Computed values

hybrid DFT (HSE06) run on one added water molecule (whole or as two hydroxyls) in amorphous InGaZnO4 (cooled at 3 K/ps), at a site beside a void where it rests at charge 0 as two hydroxyls, with O bonded to In at 2.18 Å, In at 2.31 Å, Zn at 2.38 Å, and O bonded to Zn at 2.05 Å, In at 2.12 Å, In at 2.38 Å (remark: a learned potential made the glass; not checked against measurements, and a related check on crystals missed; one site in one model) finished: E_2OH − E_molecule = -0.16 eV
HISS run on single water molecule incorporated molecularly or as two hydroxyl groups in amorphous indium gallium zinc oxide (In:Ga:Zn = 5:1:3), at a site beside a void where it rests at charge 0 as two hydroxyls, with O bonded to Zn at 2.06 Å, In at 2.23 Å, In at 2.24 Å, and O bonded to Zn at 2.08 Å, In at 2.15 Å, In at 2.51 Å (remark: a learned potential made the glass; not checked against measurements, and a related check on crystals missed; one site in one model) finished: E_2OH − E_molecule = -0.40 eV
DFT (r2SCAN) run on single water molecule incorporated molecularly or as two hydroxyl groups in amorphous indium gallium zinc oxide (In:Ga:Zn = 1:1:4), at a site beside a void where it rests at charge 0 as two hydroxyls, with O bonded to Ga at 1.88 Å, Zn at 2.04 Å, Zn at 2.30 Å, and O bonded to Zn at 1.93 Å, Zn at 1.99 Å (remark: a learned potential made the glass; not checked against measurements, and a related check on crystals missed; one site in one model) finished: E_2OH − E_molecule = -0.16 eV
hybrid DFT (HSE06) run on single water molecule incorporated molecularly or as two hydroxyl groups in amorphous indium gallium zinc oxide (In:Ga:Zn = 5:1:6), at a site beside a void where it rests at charge 0 as two hydroxyls, with O bonded to In at 2.16 Å, In at 2.23 Å, Zn at 2.42 Å, and O bonded to In at 2.17 Å, Zn at 2.19 Å, In at 2.25 Å (remark: a learned potential made the glass; not checked against measurements, and a related check on crystals missed; one site in one model; includes a lasting rearrangement of the glass) finished: E_2OH − E_molecule = -0.84 eV
DFT (r2SCAN) run on one added water molecule (whole or as two hydroxyls) in amorphous In-Ga oxide (In:Ga = 2:1), at a site beside a void where it rests at charge 0 as two hydroxyls, with O bonded to In at 2.12 Å, In at 2.27 Å, In at 2.50 Å, and O bonded to Ga at 1.99 Å, In at 2.12 Å (remark: a learned potential made the glass; not checked against measurements, and a related check on crystals missed; one site in one model) finished: E_2OH − E_molecule = -0.46 eV
DFT (r2SCAN) run on single water molecule incorporated molecularly or as two hydroxyl groups in amorphous indium gallium zinc oxide (In:Ga:Zn = 2:1:1), at a site beside a void where it rests at charge 0 as two hydroxyls, with O bonded to Zn at 2.07 Å, In at 2.16 Å, In at 2.55 Å, and O bonded to Zn at 1.99 Å, In at 2.10 Å (remark: a learned potential made the glass; not checked against measurements, and a related check on crystals missed; one site in one model; includes a lasting rearrangement of the glass) finished: E_2OH − E_molecule = -0.66 eV
HISS run on one added water molecule (whole or as two hydroxyls) in amorphous Ga-Zn oxide (Ga:Zn = 1:1), at a site beside a void where it rests at charge 0 as two hydroxyls, with O bonded to Ga at 2.01 Å, Zn at 2.10 Å, Ga at 2.14 Å, and O bonded to Ga at 2.01 Å, Zn at 2.04 Å (remark: a learned potential made the glass; not checked against measurements, and a related check on crystals missed; one site in one model) finished: E_2OH − E_molecule = -0.15 eV
DFT (r2SCAN) run on single water molecule incorporated molecularly or as two hydroxyl groups in amorphous indium gallium zinc oxide (In:Ga:Zn = 4:2:3), at a site beside a void where it rests at charge 0 as two hydroxyls, with O bonded to In at 2.19 Å, In at 2.19 Å, Ga at 2.29 Å, and O bonded to In at 2.13 Å, In at 2.16 Å (remark: a learned potential made the glass; not checked against measurements, and a related check on crystals missed; one site in one model) finished: E_2OH − E_molecule = -0.25 eV
DFT (r2SCAN) run on single water molecule incorporated molecularly or as two hydroxyl groups in amorphous indium gallium zinc oxide (In:Ga:Zn = 1:3:2), at a site beside a void where it rests at charge 0 as two hydroxyls, with O bonded to Ga at 1.89 Å, Zn at 2.00 Å, Zn at 2.28 Å, and O bonded to Ga at 1.94 Å, Zn at 1.99 Å (remark: a learned potential made the glass; not checked against measurements, and a related check on crystals missed; one site in one model) finished: E_2OH − E_molecule = -0.91 eV
hybrid DFT (HSE06) run on single water molecule incorporated molecularly or as two hydroxyl groups in amorphous indium gallium zinc oxide (In:Ga:Zn = 3:2:1), at a site beside a void where it rests at charge 0 as two hydroxyls, with O bonded to Ga at 1.98 Å, In at 2.23 Å, In at 2.44 Å, and O bonded to Ga at 1.97 Å, In at 2.18 Å (remark: a learned potential made the glass; not checked against measurements, and a related check on crystals missed; one site in one model) finished: E_2OH − E_molecule = -0.97 eV
HISS run on one added water molecule (whole or as two hydroxyls) in amorphous In-Zn oxide (In:Zn = 1:5), mean over sites beside voids (remark: a learned potential made the glass; not checked against measurements, and a related check on crystals missed) finished: E_2OH − E_molecule = -1.01 eV
hybrid DFT (HSE06) run on one added water molecule (whole or as two hydroxyls) in amorphous In-Ga oxide (In:Ga = 1:1), at a site beside a void where it rests at charge 0 as two hydroxyls, with O bonded to Ga at 1.87 Å, In at 2.08 Å, and O bonded to Ga at 2.03 Å, In at 2.17 Å (remark: a learned potential made the glass; not checked against measurements, and a related check on crystals missed; one site in one model) finished: E_2OH − E_molecule = -0.31 eV
DD-PBE0 run on single water molecule incorporated molecularly or as two hydroxyl groups in amorphous indium gallium zinc oxide (In:Ga:Zn = 1:1:2), at a site beside a void where it rests at charge 0 as two hydroxyls, with O bonded to Ga at 1.87 Å, Zn at 2.03 Å, and O bonded to Zn at 2.04 Å, Zn at 2.19 Å, In at 2.19 Å (remark: a learned potential made the glass; not checked against measurements, and a related check on crystals missed; one site in one model; includes a lasting rearrangement of the glass) finished: E_2OH − E_molecule = -0.36 eV
DFT (r2SCAN) run on single water molecule incorporated molecularly or as two hydroxyl groups in amorphous indium gallium zinc oxide (In:Ga:Zn = 2:1:3), at a site beside a void where it rests at charge 0 as two hydroxyls, with O bonded to Zn at 1.97 Å, Zn at 2.08 Å, In at 2.26 Å, and O bonded to Ga at 1.84 Å, Zn at 2.04 Å (remark: a learned potential made the glass; not checked against measurements, and a related check on crystals missed; one site in one model) finished: E_2OH − E_molecule = -0.27 eV
HISS run on single water molecule incorporated molecularly or as two hydroxyl groups in amorphous indium gallium zinc oxide (In:Ga:Zn = 2:3:1), at a site beside a void where it rests at charge 0 as two hydroxyls, with O bonded to In at 2.09 Å, In at 2.21 Å, and O bonded to Zn at 1.94 Å, In at 2.14 Å (remark: a learned potential made the glass; not checked against measurements, and a related check on crystals missed; one site in one model) finished: E_2OH − E_molecule = -0.79 eV
DD-PBE0 run on one added water molecule (whole or as two hydroxyls) in amorphous Ga-Zn oxide (Ga:Zn = 2:1), at a site beside a void where it rests at charge 0 as a whole molecule, with O bonded to Zn at 2.14 Å (remark: a learned potential made the glass; not checked against measurements, and a related check on crystals missed; one site in one model; includes a lasting rearrangement of the glass) finished: E_2OH − E_molecule = -0.05 eV
DFT (r2SCAN) run on single water molecule incorporated molecularly or as two hydroxyl groups in amorphous indium gallium zinc oxide (In:Ga:Zn = 10:1:1), at a site beside a void where it rests at charge 0 as two hydroxyls, with O bonded to In at 2.15 Å, In at 2.17 Å, and O bonded to In at 2.22 Å, In at 2.23 Å, In at 2.25 Å (remark: a learned potential made the glass; not checked against measurements, and a related check on crystals missed; one site in one model) finished: E_2OH − E_molecule = -1.10 eV
HSE06 (relaxed in HSE06) run on single water molecule incorporated molecularly or as two hydroxyl groups in amorphous indium gallium zinc oxide (In:Ga:Zn = 1:2:1), at a site beside a void where it rests at charge 0 as two hydroxyls, with O bonded to Ga at 2.06 Å, In at 2.19 Å, In at 2.39 Å, and O bonded to Ga at 1.90 Å, Zn at 2.20 Å, Zn at 2.32 Å (remark: a learned potential made the glass; not checked against measurements, and a related check on crystals missed; one site in one model; includes a lasting rearrangement of the glass) finished: E_2OH − E_molecule = -0.93 eV
hybrid DFT (HSE06) run on one added water molecule (whole or as two hydroxyls) in amorphous In-Zn oxide (In:Zn = 1:3), at a site beside a void where it rests at charge 0 as two hydroxyls, with O bonded to Zn at 1.95 Å, Zn at 2.09 Å, Zn at 2.13 Å, and O bonded to Zn at 2.01 Å, In at 2.19 Å, Zn at 2.46 Å (remark: a learned potential made the glass; not checked against measurements, and a related check on crystals missed; one site in one model; includes a lasting rearrangement of the glass) finished: E_2OH − E_molecule = -0.70 eV
DD-PBE0 run on one added water molecule (whole or as two hydroxyls) in amorphous In-Ga-Zn oxide (In:Ga:Zn = 1:4:1), at a site beside a void where it rests at charge 0 as two hydroxyls, with O bonded to Ga at 1.97 Å, In at 2.19 Å, and O bonded to Ga at 1.97 Å, Ga at 2.04 Å, Zn at 2.44 Å (remark: a learned potential made the glass; not checked against measurements, and a related check on crystals missed; one site in one model; includes a lasting rearrangement of the glass) finished: E_2OH − E_molecule = -0.24 eV
HSE06 (relaxed in HSE06) run on single water molecule incorporated molecularly or as two hydroxyl groups in amorphous indium gallium zinc oxide (In:Ga:Zn = 3:1:2), mean over sites beside voids (remark: a learned potential made the glass; not checked against measurements, and a related check on crystals missed) finished: E_2OH − E_molecule = -0.66 eV